Relaxed structures from a DFT study of interstitial H in amorphous In-Hf oxide (In:Hf = 5:1)

They can include metastable forms and reference structures, such as a clean host or a free molecule. Learned potentials proposed many of the starting structures, and made any amorphous part.

A periodic cell (HHf10In50O95, charge +1), relaxed in r2SCAN:
156
Lattice="12.5907 0 0 0 12.5907 0 0 0 12.5907" pbc="T T T"
O 11.537 3.533 0.008
In 9.444 3.779 0.029
O 4.308 4.914 0
O 9.69 11.594 0.023
O 7.258 3.827 0.08
In 8.334 7.855 0.071
In 2.292 9.665 0.172
O 9.367 5.934 0.424
H 10.345 6.155 0.421
O 6.379 7.08 0.462
In 11.209 10.219 0.493
In 6.882 1.528 0.57
O 2.085 7.611 0.664
In 10.419 0.812 0.763
O 6.467 12.122 0.804
O 2.119 2.084 0.898
O 4.933 2.273 0.959
Hf 0.968 0.4 1.082
O 0.999 5.216 1.159
In 3.018 5.895 1.315
Hf 0.154 7.33 1.274
In 8.047 10.924 1.283
In 5.808 4.188 1.585
In 4.851 11.076 1.655
O 12.561 11.336 1.771
O 11.986 1.568 1.992
In 12.103 3.872 2.104
O 11.507 8.755 2.113
O 3.12 9.981 2.097
O 9.786 3.679 2.162
O 8.482 7.658 2.243
O 6.375 9.717 2.347
O 9.127 0.81 2.422
O 3.726 4.193 2.419
In 6.224 7.541 2.548
In 3.353 2.023 2.611
O 6.936 2.426 2.616
O 9.618 10.582 2.58
O 11.422 6.023 2.664
In 9.265 5.695 2.808
O 4.413 0.119 2.942
O 4.133 6.874 2.891
O 6.795 5.49 2.971
O 1.138 7.516 3.178
O 1.75 0.511 3.262
In 9.688 8.724 3.544
In 12.469 10.15 3.505
Hf 8.753 2.509 3.626
In 3.001 8.533 3.657
O 0.609 3.229 3.78
In 12.382 1.125 4.044
O 7.292 12.008 3.97
In 6.01 1.055 4.137
In 9.429 12.034 4.118
In 4.007 4.965 4.261
O 4.351 2.673 4.441
In 3.094 11.751 4.421
O 8.836 4.378 4.497
O 1.676 10.067 4.524
In 6.613 10.14 4.498
In 12.293 6.904 4.569
O 6.295 7.915 4.63
O 10.268 1.57 4.666
O 4.466 10.057 4.688
O 11.676 11.723 4.679
O 9.196 6.856 4.882
O 11.335 8.868 4.924
O 8.602 9.671 5.074
In 7.186 5.961 5.158
O 7.558 2.015 5.277
O 2.298 5.001 5.393
O 11.739 5.011 5.379
O 4.726 0.219 5.678
Hf 0.703 3.793 5.717
O 3.156 7.893 5.73
O 5.225 5.512 5.755
O 12.559 1.818 6.065
O 9.522 11.908 6.232
In 9.829 5.027 6.27
In 4.05 2.119 6.424
O 0.624 7.377 6.397
In 5.131 8.46 6.359
O 2.412 11.809 6.514
In 9.164 8.249 6.566
In 1.85 9.497 6.572
In 11.271 10.751 6.727
In 10.536 1.271 6.768
O 6.355 10.531 6.812
O 2.119 2.639 7.004
O 7.654 4.805 6.997
In 2.588 6.344 7.058
O 7.233 7.649 7.098
In 7.681 2.641 7.276
O 10.441 6.698 7.439
Hf 4.624 11.689 7.447
In 1.254 0.672 7.492
O 10.054 3.27 7.457
O 5.527 2.915 7.649
O 0.703 4.95 7.607
O 3.735 9.791 7.636
Hf 7.994 11.565 7.616
In 5.527 5.038 7.744
O 0.214 9.834 7.779
O 9.504 9.874 7.919
O 11.803 12.55 7.887
O 8.776 0.877 7.97
O 4.677 7.187 7.996
O 6.338 0.181 8.085
Hf 12.384 6.771 8.139
O 3.784 0.908 8.181
O 3.44 4.905 8.477
O 1.679 7.534 8.786
In 1.75 3.632 8.885
In 6.86 7.595 9.085
O 0.169 2.306 9.258
In 3.581 8.548 9.344
O 7.368 2.55 9.415
In 10.873 3.432 9.395
Hf 5.309 1.532 9.473
O 1.402 12.459 9.546
O 11.455 8.031 9.565
O 4.647 11.571 9.619
O 6.159 5.716 9.702
O 8.177 11.275 9.707
O 11.911 5.262 9.795
O 5.752 9.09 9.973
In 0.344 9.427 10.008
Hf 12.049 0.288 10.077
O 10.448 1.489 10.089
In 9.675 9.686 10.092
In 8.492 0.898 10.204
O 8.557 7.645 10.3
O 11.435 10.939 10.281
O 5.02 3.376 10.462
In 4.066 5.381 10.515
O 2.322 9.898 10.47
In 7.129 4.171 10.636
O 9.335 4.532 10.552
In 10.358 6.558 10.648
Hf 2.96 11.959 10.655
O 3.714 1.194 10.856
O 2.148 4.177 10.908
In 6.306 11.081 10.91
O 6.517 0.632 10.973
O 3.828 7.352 11.037
In 0.327 4.807 11.737
In 5.343 8.448 11.971
O 10.049 8.822 11.996
O 12.272 0.497 12.094
In 3.54 2.85 12.096
O 7.284 9.696 12.229
O 4.446 10.336 12.23
O 8.841 1.734 12.27
O 11.739 6.494 12.279
O 0.286 9.179 12.299
O 2.239 11.864 12.549

A periodic cell (HHf10In50O95, charge +1), relaxed in HSE06:
156
Lattice="12.5907 0 0 0 12.5907 0 0 0 12.5907" pbc="T T T"
O 11.528 3.568 0.031
In 9.435 3.788 0.033
O 7.256 3.835 0.071
In 8.34 7.872 0.072
O 9.73 11.59 0.062
In 2.301 9.673 0.174
O 9.375 5.952 0.405
H 10.347 6.167 0.421
O 6.387 7.127 0.47
In 11.246 10.213 0.471
In 6.891 1.523 0.585
O 2.096 7.618 0.673
In 10.417 0.815 0.779
O 2.154 2.062 0.9
O 6.495 12.136 0.883
O 4.95 2.28 0.951
Hf 0.968 0.402 1.078
O 1.006 5.219 1.158
In 3.021 5.893 1.321
Hf 0.166 7.329 1.282
In 8.069 10.916 1.263
In 5.813 4.185 1.581
In 4.878 11.058 1.665
O 12.572 11.337 1.764
O 11.99 1.562 1.989
In 12.091 3.896 2.109
O 11.529 8.776 2.09
O 3.141 9.979 2.095
O 9.772 3.696 2.159
O 8.503 7.654 2.245
O 9.138 0.821 2.441
O 3.751 4.193 2.424
O 6.393 9.712 2.367
In 3.381 2.005 2.603
O 6.93 2.42 2.622
In 6.227 7.541 2.558
O 9.581 10.582 2.617
O 11.418 6.029 2.664
In 9.272 5.704 2.81
O 4.422 0.105 2.949
O 4.131 6.876 2.888
O 6.801 5.493 2.951
O 1.144 7.495 3.181
O 1.755 0.521 3.265
In 12.46 10.165 3.499
Hf 8.746 2.517 3.629
In 2.996 8.53 3.646
In 9.677 8.73 3.556
O 0.556 3.247 3.79
In 12.379 1.133 4.038
O 7.3 12.018 4.066
In 9.428 12.048 4.126
In 6.01 1.049 4.152
In 3.985 4.942 4.269
In 3.1 11.746 4.412
O 4.314 2.654 4.453
O 8.846 4.388 4.492
O 1.675 10.068 4.505
In 6.619 10.136 4.508
In 12.299 6.913 4.57
O 6.289 7.899 4.641
O 10.257 1.572 4.679
O 4.473 10.057 4.694
O 11.677 11.731 4.673
O 9.168 6.851 4.899
O 11.342 8.855 4.877
In 7.18 5.934 5.137
O 8.591 9.642 5.096
O 7.538 2.05 5.27
O 2.301 4.984 5.421
O 11.742 5.035 5.394
O 4.724 0.224 5.685
Hf 0.688 3.796 5.73
O 5.236 5.471 5.732
O 3.139 7.896 5.718
O 12.559 1.817 6.054
O 9.541 11.899 6.235
In 9.825 5.035 6.267
In 4.038 2.106 6.437
O 0.614 7.371 6.403
In 5.117 8.444 6.351
O 2.413 11.81 6.495
In 9.127 8.235 6.58
In 1.86 9.506 6.551
In 11.272 10.769 6.737
In 10.53 1.286 6.767
O 6.364 10.535 6.817
O 2.107 2.612 7.032
O 7.646 4.802 6.986
In 2.577 6.353 7.065
O 7.207 7.66 7.135
In 7.663 2.653 7.268
O 10.426 6.702 7.437
Hf 4.64 11.68 7.442
In 1.245 0.65 7.464
O 10.065 3.285 7.456
O 5.516 2.914 7.647
O 0.692 4.942 7.617
O 3.737 9.782 7.627
Hf 8.002 11.566 7.605
In 5.504 5.036 7.729
O 0.231 9.863 7.748
O 8.758 0.895 7.937
O 9.516 9.865 7.912
O 11.802 12.577 7.879
O 4.631 7.164 7.961
O 6.343 0.164 8.102
Hf 12.372 6.765 8.136
O 3.806 0.889 8.187
O 3.425 4.894 8.484
O 1.669 7.529 8.778
In 1.729 3.629 8.892
In 6.879 7.568 9.111
O 0.136 2.34 9.302
In 3.574 8.532 9.327
O 7.357 2.542 9.415
In 10.848 3.44 9.4
Hf 5.316 1.52 9.479
O 1.4 12.496 9.527
O 11.466 8.04 9.562
O 4.648 11.549 9.621
O 6.155 5.694 9.679
O 8.199 11.274 9.693
O 11.889 5.269 9.803
O 5.763 9.06 9.97
In 0.354 9.437 9.992
Hf 12.049 0.318 10.077
O 10.421 1.487 10.073
In 9.705 9.69 10.072
In 8.481 0.899 10.194
O 8.573 7.633 10.309
O 11.454 10.95 10.259
O 2.33 9.901 10.441
O 5.02 3.369 10.468
In 4.055 5.362 10.51
In 7.122 4.161 10.632
O 9.325 4.524 10.561
Hf 2.952 11.96 10.633
In 10.371 6.567 10.662
O 3.73 1.184 10.861
O 2.134 4.167 10.911
In 6.319 11.053 10.861
O 6.531 0.598 10.979
O 3.849 7.336 11.006
In 0.323 4.81 11.742
In 5.332 8.444 11.961
O 10.04 8.85 11.983
O 12.268 0.517 12.092
In 3.55 2.84 12.094
O 7.284 9.717 12.223
O 4.453 10.316 12.249
O 8.842 1.736 12.286
O 11.755 6.506 12.277
O 0.312 9.195 12.267
O 2.219 11.857 12.518
O 4.291 4.911 12.589

A periodic cell (HHf10In50O95, charge -1), relaxed in r2SCAN:
156
Lattice="12.5907 0 0 0 12.5907 0 0 0 12.5907" pbc="T T T"
In 9.481 3.856 0.009
O 7.24 3.782 0.095
O 9.694 11.573 0.067
In 8.305 7.765 0.16
In 2.283 9.76 0.209
O 9.425 5.984 0.28
In 6.89 1.513 0.547
In 11.229 10.185 0.488
O 6.305 7.035 0.563
In 10.417 0.823 0.728
O 2.134 7.746 0.829
O 6.503 12.091 0.819
O 2.049 2.144 0.905
Hf 0.98 0.392 1.029
O 4.896 2.21 0.957
O 1.254 5.163 0.974
In 3.148 5.975 1.234
In 8.058 10.853 1.301
Hf 0.216 7.228 1.353
In 5.762 4.114 1.567
In 4.884 11.076 1.722
O 12.566 11.353 1.729
O 12.004 1.602 1.928
In 12.463 3.766 1.902
O 9.739 3.686 2.1
O 11.593 8.731 2.124
O 3.061 10.136 2.176
O 8.436 7.546 2.34
O 9.159 0.86 2.418
O 3.671 4.202 2.385
O 11.764 5.738 2.351
O 6.39 9.691 2.396
In 3.293 2.062 2.647
O 6.936 2.398 2.588
In 9.681 5.753 2.614
In 6.211 7.499 2.643
O 9.624 10.562 2.621
O 4.433 0.153 2.95
O 4.09 6.968 2.88
O 1.759 0.493 3.2
O 6.258 5.362 3.18
O 1.141 7.452 3.298
In 12.47 10.263 3.51
Hf 8.757 2.596 3.571
In 9.765 8.735 3.59
O 0.82 3.168 3.725
In 2.953 8.565 3.659
In 12.395 1.203 3.99
O 7.318 11.979 3.983
In 6.037 1.052 4.124
In 9.459 12.116 4.08
In 4.099 5.018 4.195
O 10.283 6.879 4.322
O 4.373 2.684 4.434
O 8.817 4.545 4.386
In 3.111 11.736 4.373
O 1.665 10.1 4.536
O 11.649 11.907 4.55
In 6.624 10.106 4.553
O 10.247 1.7 4.658
In 12.303 6.952 4.702
O 6.28 7.868 4.71
O 4.473 10.062 4.694
In 7.09 5.76 5.132
O 11.442 9.219 5.073
O 8.569 9.479 5.12
O 7.544 2.101 5.237
O 11.813 4.904 5.361
O 2.372 5.005 5.372
H 8.541 6.695 5.634
O 4.759 0.218 5.673
Hf 0.799 3.785 5.67
O 3.113 7.925 5.747
O 5.134 5.563 5.857
O 12.567 1.834 6.028
In 9.871 5.023 6.173
O 9.512 11.866 6.181
In 4.068 2.101 6.41
In 5.088 8.376 6.421
O 0.633 7.382 6.511
O 2.438 11.808 6.475
In 1.856 9.528 6.586
In 10.545 1.272 6.722
In 8.993 8.175 6.696
In 11.247 10.66 6.692
O 6.397 10.595 6.778
O 2.134 2.584 6.976
O 7.585 4.725 7.034
In 2.576 6.318 7.069
In 7.682 2.603 7.282
O 10.452 6.695 7.337
O 7.03 7.83 7.324
In 1.217 0.629 7.413
O 10.028 3.277 7.411
Hf 4.663 11.68 7.43
O 0.75 4.952 7.617
Hf 8.021 11.551 7.624
O 5.519 2.861 7.667
O 3.767 9.796 7.67
In 5.518 4.988 7.787
O 0.268 9.91 7.829
O 11.78 12.523 7.815
O 8.8 0.856 7.94
O 9.468 9.851 7.927
O 6.364 0.177 8.101
O 4.467 7.136 8.06
O 3.793 0.862 8.179
Hf 12.332 6.742 8.238
O 3.439 4.814 8.471
In 1.746 3.556 8.849
O 1.55 7.546 8.964
O 0.111 2.307 9.21
In 6.829 7.597 9.287
O 7.368 2.497 9.42
In 10.817 3.436 9.376
In 3.522 8.524 9.401
Hf 5.312 1.5 9.479
O 1.373 12.492 9.476
O 11.346 8.041 9.583
O 6.137 5.691 9.734
O 8.16 11.249 9.74
O 4.69 11.605 9.651
O 11.829 5.272 9.774
Hf 12.014 0.264 10.026
O 10.427 1.464 10.047
In 0.349 9.394 9.993
O 5.654 9.077 10.084
In 9.681 9.623 10.104
In 8.485 0.861 10.215
O 11.383 10.944 10.217
O 8.566 7.641 10.364
O 5.05 3.345 10.46
O 9.295 4.478 10.525
In 4.05 5.342 10.483
O 2.363 9.951 10.45
In 7.133 4.126 10.648
Hf 2.937 11.993 10.563
O 3.678 1.227 10.827
O 2.182 4.113 10.847
O 6.513 0.617 11.015
In 10.399 6.596 10.959
In 6.296 11.053 10.978
O 3.781 7.291 11.108
In 0.401 4.868 11.621
O 12.264 0.485 12.052
In 3.52 2.843 12.106
O 12.139 6.683 12.115
In 5.279 8.408 12.075
O 10.027 8.8 12.062
O 8.861 1.752 12.249
O 0.333 9.387 12.172
O 7.265 9.624 12.278
O 4.443 10.296 12.339
O 11.604 3.582 12.487
O 4.356 4.875 12.549
O 2.28 11.943 12.483

A periodic cell (HHf10In50O95, charge -1), relaxed in HSE06:
156
Lattice="12.5907 0 0 0 12.5907 0 0 0 12.5907" pbc="T T T"
O 7.217 3.77 0.085
O 9.739 11.557 0.11
O 9.434 6.014 0.218
In 8.308 7.78 0.154
In 2.292 9.757 0.213
In 11.276 10.172 0.466
In 6.889 1.505 0.555
O 6.315 7.077 0.564
In 10.412 0.822 0.739
O 2.069 2.135 0.909
O 2.124 7.749 0.863
O 6.528 12.098 0.884
Hf 0.982 0.391 1.015
O 4.896 2.211 0.95
O 1.266 5.153 0.995
In 3.152 5.971 1.249
In 8.081 10.851 1.288
Hf 0.223 7.179 1.422
In 5.766 4.103 1.572
In 4.912 11.047 1.724
O 12.585 11.353 1.721
O 12.008 1.603 1.924
In 12.493 3.753 1.902
O 9.622 3.722 2.084
O 11.631 8.745 2.107
O 3.086 10.119 2.174
O 11.735 5.69 2.332
O 8.456 7.536 2.323
O 9.178 0.873 2.438
O 3.693 4.194 2.398
O 6.411 9.68 2.41
In 3.327 2.033 2.629
O 6.915 2.374 2.596
In 9.671 5.752 2.628
In 6.22 7.489 2.649
O 9.599 10.558 2.651
O 4.093 6.956 2.885
O 4.445 0.126 2.951
O 1.77 0.502 3.193
O 6.289 5.361 3.163
O 1.135 7.402 3.339
In 12.466 10.289 3.504
Hf 8.736 2.6 3.579
In 2.944 8.547 3.648
In 9.76 8.741 3.593
O 0.777 3.181 3.746
In 12.4 1.215 3.984
O 7.332 11.981 4.047
In 6.036 1.03 4.133
In 9.464 12.128 4.085
In 4.077 4.986 4.213
O 10.296 6.896 4.295
O 4.329 2.657 4.446
O 8.836 4.54 4.422
In 3.118 11.718 4.351
O 1.667 10.088 4.508
O 11.65 11.931 4.52
In 6.634 10.099 4.559
O 10.231 1.712 4.673
In 12.287 6.987 4.75
O 6.282 7.851 4.713
O 4.484 10.053 4.7
In 7.093 5.732 5.134
O 11.447 9.245 5.058
O 8.561 9.441 5.126
O 7.508 2.123 5.231
O 11.822 4.936 5.388
O 2.378 4.985 5.42
H 8.546 6.669 5.644
O 4.76 0.213 5.675
Hf 0.784 3.787 5.696
O 3.094 7.923 5.739
O 5.146 5.528 5.838
O 12.57 1.834 6.02
In 9.885 5.022 6.193
O 9.539 11.853 6.178
In 4.042 2.073 6.417
In 5.077 8.347 6.4
O 2.434 11.804 6.438
O 0.617 7.39 6.534
In 1.884 9.548 6.561
In 10.542 1.294 6.722
In 8.966 8.168 6.708
In 11.245 10.661 6.692
O 6.426 10.606 6.771
O 2.117 2.559 7.019
O 7.549 4.71 7.049
In 2.55 6.33 7.091
In 7.645 2.603 7.273
O 10.446 6.71 7.334
O 7.015 7.837 7.34
In 1.211 0.596 7.384
O 10.045 3.296 7.423
Hf 4.691 11.667 7.417
O 0.73 4.947 7.649
O 3.789 9.785 7.65
Hf 8.037 11.559 7.611
O 5.484 2.848 7.663
In 5.482 4.973 7.781
O 0.3 9.958 7.789
O 11.782 12.553 7.802
O 8.781 0.881 7.891
O 9.476 9.85 7.915
O 4.446 7.118 8.025
O 6.367 0.16 8.112
O 3.802 0.823 8.176
Hf 12.325 6.745 8.257
O 3.421 4.812 8.492
In 1.727 3.555 8.87
O 1.568 7.534 8.933
O 0.074 2.358 9.279
In 6.855 7.563 9.294
O 7.327 2.469 9.411
In 10.786 3.455 9.396
In 3.533 8.509 9.378
Hf 5.307 1.477 9.48
O 1.364 12.524 9.459
O 11.386 8.084 9.576
O 6.128 5.674 9.723
O 8.178 11.262 9.728
O 4.7 11.6 9.66
O 11.779 5.309 9.815
In 0.368 9.466 9.942
Hf 12.007 0.306 10.021
O 10.391 1.461 10.023
O 5.678 9.046 10.077
In 9.698 9.648 10.084
In 8.465 0.87 10.213
O 11.374 10.979 10.17
O 8.599 7.671 10.336
O 2.393 9.96 10.387
O 5.036 3.337 10.465
O 9.244 4.402 10.529
In 4.041 5.331 10.49
Hf 2.929 11.995 10.54
In 7.109 4.098 10.639
O 3.673 1.227 10.82
O 2.162 4.121 10.862
In 6.312 11.027 10.936
O 6.515 0.586 11.028
In 10.455 6.694 11.004
O 3.793 7.286 11.083
In 0.389 4.883 11.64
O 12.255 0.506 12.049
O 10.038 8.812 12.044
In 3.522 2.837 12.101
O 12.201 6.724 12.136
In 5.275 8.401 12.055
O 0.372 9.498 12.085
O 8.857 1.739 12.264
O 7.28 9.646 12.271
O 4.445 10.266 12.354
O 11.594 3.617 12.518
O 2.277 11.938 12.458
In 9.463 3.874 12.589
O 4.34 4.877 12.557

A periodic cell (Hf10In50O95), relaxed in r2SCAN:
155
Lattice="12.5907 0 0 0 12.5907 0 0 0 12.5907" pbc="T T T"
In 9.46 3.888 0.033
O 9.684 11.643 0.014
O 7.238 3.815 0.077
In 8.298 7.791 0.095
In 2.283 9.7 0.208
O 9.363 5.992 0.298
In 11.197 10.238 0.447
In 6.918 1.545 0.549
O 6.297 7.077 0.513
In 10.425 0.869 0.72
O 2.095 7.682 0.802
O 2.11 2.076 0.855
O 4.931 2.238 0.943
O 6.497 12.161 0.882
Hf 0.976 0.385 1.055
O 1.077 5.213 1.115
In 8.042 10.894 1.22
In 3.048 5.912 1.277
Hf 0.133 7.339 1.279
In 5.754 4.152 1.547
In 4.861 11.101 1.644
O 0.005 11.298 1.731
O 12.004 1.578 1.942
In 12.217 3.858 2.033
O 11.398 8.754 2.083
O 3.105 10.071 2.142
O 9.853 3.753 2.165
O 8.399 7.607 2.304
O 9.156 0.934 2.418
O 3.646 4.176 2.384
O 6.36 9.72 2.366
In 3.319 2.038 2.608
O 6.963 2.463 2.586
O 11.62 5.977 2.583
In 6.139 7.526 2.579
O 9.567 10.654 2.568
In 9.528 5.828 2.657
O 4.434 0.138 2.945
O 4.019 6.946 2.902
O 6.255 5.413 3.146
O 1.773 0.515 3.215
O 0.951 7.785 3.284
In 9.688 8.817 3.513
In 12.516 10.149 3.485
Hf 8.768 2.626 3.59
O 0.699 3.194 3.722
In 2.915 8.572 3.665
In 12.407 1.167 4.003
In 6.04 1.096 4.104
O 7.329 12.053 4.064
In 9.467 12.148 4.067
In 4.119 4.988 4.186
O 4.395 2.677 4.417
O 8.731 4.645 4.374
In 3.131 11.771 4.409
In 6.628 10.163 4.493
O 11.676 11.839 4.54
In 12.11 6.96 4.633
O 6.34 7.853 4.648
O 1.701 10.158 4.573
O 10.265 1.716 4.67
O 9.858 6.989 4.684
O 4.5 10.037 4.726
O 11.367 9.173 5.042
O 8.559 9.601 5.08
O 7.569 2.14 5.231
In 7.097 5.878 5.162
O 11.738 4.911 5.317
O 2.342 4.992 5.307
O 4.774 0.221 5.661
Hf 0.754 3.792 5.658
O 5.139 5.547 5.842
O 3.118 7.914 5.757
O 0.005 1.824 6.039
In 9.846 4.965 6.226
O 9.558 11.903 6.171
In 5.121 8.451 6.329
In 4.089 2.116 6.401
O 0.547 7.341 6.41
In 9.259 8.204 6.508
O 2.465 11.846 6.52
In 1.853 9.522 6.602
In 11.307 10.715 6.64
In 10.576 1.259 6.743
O 6.371 10.478 6.827
O 2.164 2.643 6.973
O 7.679 4.744 6.951
In 2.529 6.31 6.984
O 7.37 7.513 7.035
In 7.704 2.59 7.276
O 10.055 3.24 7.447
O 10.456 6.626 7.391
Hf 4.644 11.678 7.423
In 1.271 0.686 7.48
O 5.556 2.894 7.648
O 0.717 4.93 7.569
O 3.736 9.796 7.647
Hf 8.04 11.523 7.565
In 5.533 5.008 7.771
O 0.242 9.854 7.815
O 11.833 12.519 7.839
O 8.811 0.837 7.946
O 9.532 9.845 7.86
O 4.809 7.242 8.024
O 6.377 0.156 8.051
O 3.825 0.907 8.172
Hf 12.353 6.728 8.189
O 3.446 4.946 8.452
In 1.765 3.622 8.845
O 1.685 7.496 8.765
In 6.894 7.572 9.023
O 0.191 2.275 9.2
In 3.587 8.509 9.325
O 7.388 2.5 9.413
In 10.88 3.416 9.392
Hf 5.345 1.491 9.466
O 1.43 12.444 9.534
O 11.424 8.002 9.587
O 4.682 11.556 9.59
O 6.187 5.69 9.703
O 8.216 11.226 9.659
O 11.902 5.238 9.78
Hf 12.067 0.241 10.044
O 5.776 9.051 9.976
In 0.354 9.392 10.011
In 9.707 9.587 10.025
O 10.477 1.453 10.055
In 8.53 0.854 10.195
O 8.57 7.635 10.266
O 11.431 10.912 10.267
O 5.038 3.346 10.436
O 9.339 4.49 10.518
In 4.089 5.358 10.496
O 2.343 9.87 10.462
In 7.167 4.139 10.624
Hf 2.988 11.919 10.633
In 6.352 11.016 10.822
O 3.765 1.146 10.855
O 2.185 4.133 10.861
In 10.363 6.543 10.887
O 6.566 0.565 10.969
O 3.803 7.323 11.041
In 0.389 4.817 11.694
In 5.316 8.439 11.967
O 10.002 8.838 12.006
O 12.278 0.474 12.064
In 3.547 2.812 12.07
O 8.869 1.801 12.238
O 12.017 6.593 12.152
O 7.254 9.664 12.236
O 4.438 10.335 12.233
O 0.296 9.234 12.281
O 2.256 11.874 12.52
O 11.565 3.563 12.554
O 4.306 4.89 12.561

A periodic cell (HHf10In50O95, charge +1), relaxed in r2SCAN:
156
Lattice="12.5907 0 0 0 12.5907 0 0 0 12.5907" pbc="T T T"
O 9.706 11.589 0.013
O 7.236 3.789 0.058
In 8.329 7.789 0.074
O 9.39 5.956 0.246
In 2.353 9.752 0.205
In 6.899 1.525 0.545
O 6.337 7.062 0.505
In 11.217 10.212 0.503
In 10.417 0.817 0.739
O 2.243 7.717 0.789
O 6.511 12.11 0.787
O 2.105 2.125 0.902
O 4.929 2.244 0.95
Hf 0.977 0.417 1.053
O 1.079 5.239 1.156
Hf 0.278 7.409 1.21
In 3.078 5.9 1.317
H 10.844 6.01 1.314
In 8.081 10.89 1.265
In 5.815 4.165 1.569
In 4.904 11.09 1.674
O 12.562 11.364 1.751
O 11.987 1.576 1.967
In 12.18 3.814 2.015
O 9.734 3.65 2.119
O 11.576 8.742 2.145
O 11.268 5.955 2.216
O 8.479 7.626 2.243
O 3.118 10.093 2.176
O 9.144 0.773 2.413
O 3.774 4.196 2.423
O 6.399 9.717 2.366
In 3.369 2.022 2.6
O 6.939 2.407 2.604
In 6.217 7.55 2.568
O 9.654 10.537 2.569
In 9.071 5.618 2.736
O 4.435 0.131 2.943
O 4.146 6.872 2.93
O 6.803 5.477 2.971
O 1.755 0.513 3.241
O 1.133 7.416 3.208
In 9.722 8.67 3.531
In 12.464 10.197 3.494
Hf 8.764 2.477 3.602
In 3.002 8.532 3.647
O 0.611 3.239 3.75
In 12.389 1.132 4.026
O 7.308 12 3.974
In 6.024 1.05 4.139
In 9.442 12 4.11
In 3.999 4.956 4.278
O 4.343 2.675 4.441
In 3.1 11.728 4.376
O 8.852 4.349 4.48
O 1.659 10.036 4.519
In 6.635 10.136 4.516
O 10.28 1.555 4.647
O 6.306 7.914 4.646
O 4.483 10.058 4.715
O 11.684 11.739 4.678
In 12.434 7.04 4.754
O 9.192 6.842 4.862
O 11.357 8.887 4.956
O 8.633 9.648 5.045
O 11.779 5.112 5.204
In 7.187 5.974 5.195
O 7.568 2.011 5.264
O 2.289 5.032 5.409
O 4.743 0.21 5.672
Hf 0.699 3.824 5.689
O 3.15 7.911 5.721
O 5.224 5.519 5.759
O 12.557 1.847 6.039
In 9.886 5.046 6.197
O 9.532 11.887 6.227
In 4.056 2.102 6.416
In 5.121 8.459 6.364
O 2.409 11.816 6.473
O 0.709 7.422 6.565
In 9.164 8.245 6.56
In 1.868 9.552 6.587
In 10.539 1.269 6.745
In 11.277 10.738 6.749
O 6.383 10.52 6.816
O 2.126 2.639 6.963
O 7.665 4.814 6.991
In 2.595 6.378 7.092
O 7.226 7.645 7.11
In 7.699 2.658 7.255
O 10.087 3.292 7.395
O 10.508 6.719 7.355
Hf 4.652 11.684 7.435
In 1.245 0.68 7.455
O 5.532 2.91 7.631
O 0.624 4.921 7.579
Hf 8.014 11.565 7.627
In 5.524 5.03 7.742
O 3.737 9.8 7.66
O 0.241 9.869 7.81
O 8.786 0.887 7.947
O 9.517 9.86 7.915
O 11.804 12.553 7.863
O 4.619 7.184 7.988
O 6.352 0.171 8.081
O 3.796 0.889 8.174
Hf 12.349 6.739 8.27
O 3.419 4.898 8.456
In 1.735 3.619 8.844
O 1.623 7.513 8.959
In 6.9 7.596 9.108
O 0.165 2.297 9.225
O 7.367 2.536 9.39
In 10.869 3.428 9.363
In 3.578 8.548 9.373
Hf 5.329 1.531 9.462
O 1.408 12.477 9.502
O 11.399 8.02 9.627
O 4.671 11.565 9.625
O 6.16 5.719 9.683
O 8.203 11.265 9.709
O 11.883 5.253 9.812
O 5.748 9.072 9.982
In 0.376 9.36 10.032
Hf 12.053 0.263 10.057
O 10.461 1.468 10.052
In 9.713 9.63 10.095
In 8.505 0.9 10.198
O 8.584 7.651 10.306
O 11.475 10.907 10.293
O 5.037 3.38 10.436
O 9.324 4.473 10.492
In 4.07 5.367 10.496
O 2.341 9.922 10.489
In 7.147 4.168 10.611
Hf 2.963 11.982 10.603
O 3.73 1.205 10.836
O 2.18 4.141 10.867
In 10.374 6.535 10.903
In 6.332 11.066 10.915
O 6.532 0.627 10.966
O 3.83 7.328 11.048
In 0.406 4.816 11.712
In 5.343 8.427 11.983
O 10.062 8.811 12.04
O 12.283 0.513 12.072
In 3.551 2.842 12.085
O 8.865 1.752 12.249
O 12.064 6.608 12.155
O 7.29 9.658 12.236
O 4.467 10.312 12.278
O 0.356 9.203 12.366
O 2.27 11.918 12.517
O 11.568 3.577 12.559
In 9.45 3.833 12.582
O 4.315 4.892 12.574
